DFT results

hexagonal lanthanum oxide, Hf on the La site complexed with an O vacancy defect, charge -3, spin 1, on the O site with 4 La at a mean 2.39 Å, about Cs symmetry, nucleus: La with 7 O at 2.36 to 2.79 Å, 3.69 Å from the atom with the most spin by r2SCAN on HSE06 geometries (remark: hardly checked against measurements for such a metal; the ground state is unsure; the orbital term is left out, and may be large; the isotropic part lacks core polarization) → ¹³⁹La isotropic hyperfine coupling constant 83.0 MHz, lanthanum-139 axial hyperfine parameter b (with A∥ = a + 2b) 9.11 MHz